- W₃MoS₄Se₄ [Pm]: HSE06+D3 onset of strong absorption (10 per μm) 2.415 eV, reflectance at 589 nm 34.06 %, refractive index at 589 nm 3.803, extinction coefficient at 589 nm 0.018, refractive index at 193 nm 2.612, extinction coefficient at 193 nm 2.009
- Hg₄S₃Te [Pmn2₁]: MS1 (remark: doubtful: it includes the strain energy of another functional's geometry) formation energy -0.14 eV per atom
- YHOSe [P2₁/m]: SevenNet-l3i5+D3(BJ) (machine-learned potential) bulk modulus 56 GPa
- Ga4SnSb2Se [I-42m], Te substituting for Sb, 1 in 8: r2SCAN meta-GGA (remark: doubtful) substitution energy 0.23 eV